Computed values

According to DFT-HSE06, Ti6CuNi (P4/mmm) (remark: doubtful: it includes the strain energy of another functional's geometry) has an E_mix (ref. Ti₃Cu and Ti₃Ni, both P4/mmm) of 15.68 meV per atom.